{"compound": "Ge3Y", "space_group": "Cmcm", "system": "at 6 GPa", "method": "vdW-DF-cx", "N(E) within ~0.2 eV of EF [states/eV per atom]": 0.295}
{"compound": "Al2NiRu2", "space_group": "I4mm", "system": "+2.4% uniaxial strain along [001]", "method": "vdW-DF3-opt2", "N(E) within ~0.2 eV of EF [states/eV per atom]": 1.124}
{"compound": "Co4Ru5", "space_group": "I4/mmm", "system": "+2% uniaxial strain along [110]", "method": "LDA", "N(E) within ~0.2 eV of EF [states/eV per atom]": 1.264}
{"compound": "BrILa2O", "space_group": "C2/m", "method": "vdW-DF2", "N(E) within ~0.2 eV of EF [states/eV per atom]": 0.942}
{"compound": "AgCu2", "space_group": "Cmcm", "method": "LDA", "N(E) within ~0.2 eV of EF [states/eV per atom]": 0.306}
{"compound": "Y4SeS2", "space_group": "R-3m", "method": "PBEsol", "N(E) within ~0.2 eV of EF [states/eV per atom]": 0.567, "Hill-averaged shear modulus GH [GPa]": 38.08, "isotropic Young's modulus in the Voigt–Reuss–Hill (VRH) scheme [GPa]": 98.31, "elastic constant C11 [GPa]": 138.6, "elastic constant C12 [GPa]": 32.84, "elastic constant C13 [GPa]": 59.02}
{"compound": "AlB2-type yttrium disilicide", "system": "+1.12% shear strain between [1-100] and [11-20]", "method": "AM05", "N(E) within ~0.2 eV of EF [states/eV per atom]": 0.579, "average electron speed at the Fermi level [10⁵ m/s]": 6.980}
{"compound": "Hf2S4SnTe2", "space_group": "P3m1", "system": "-0.8% biaxial strain in the (0001) plane", "method": "r2SCAN+D3(BJ)", "N(E) within ~0.2 eV of EF [states/eV per atom]": 0.202, "strain energy [meV per atom]": 1.482, "⟨σ∥⟩ (tension positive) [GPa]": -1.154}
{"compound": "In7Te", "space_group": "Fm-3m", "system": "-0.8% uniaxial strain along [111]", "method": "LDA", "remark": "doubtful: the k-mesh, or the interpolation on it, may be too coarse", "N(E) within ~0.2 eV of EF [states/eV per atom]": 0.378}
{"compound": "AsAu2LaSb", "space_group": "P4/nmm", "method": "TASK", "N(E) within ~0.2 eV of EF [states/eV per atom]": 0.285}
{"compound": "BaCd6Zn", "space_group": "P4/mmm", "system": "-1% biaxial strain in the (110) plane", "method": "r2SCAN+SOC", "N(E) within ~0.2 eV of EF [states/eV per atom]": 0.458}
{"compound": "CuGaNiPt", "space_group": "P4/nmm", "system": "on the lattice of PtAuNiGa", "method": "HSE06", "N(E) within ~0.2 eV of EF [states/eV per atom]": 0.323}